DFT results

compound; symmetry; method; result
Cs3PCl6; P21/c; r²SCAN+rVV10; "⟨q_Bader⟩(Cs) 0.87 e; ⟨q_Bader⟩(P) 1.22 e; ⟨q_Bader⟩(Cl) -0.64 e"
triclinic MoPd8Pt2; P-1; r2SCAN meta-GGA; "⟨q_Bader⟩(Mo) 1.17 e; ⟨q_Bader⟩(Pd) -0.06 e; ⟨q_Bader⟩(Pt) -0.33 e"
monoclinic Pt2CuAu; C2/m; r2SCAN meta-GGA; "⟨q_Bader⟩(Pt) -0.18 e; ⟨q_Bader⟩(Cu) 0.43 e; ⟨q_Bader⟩(Au) -0.08 e"
orthorhombic GdSeI; Pmmn; r²SCAN+rVV10; "⟨q_Bader⟩(Gd) 1.87 e; ⟨q_Bader⟩(Se) -1.24 e; ⟨q_Bader⟩(I) -0.63 e"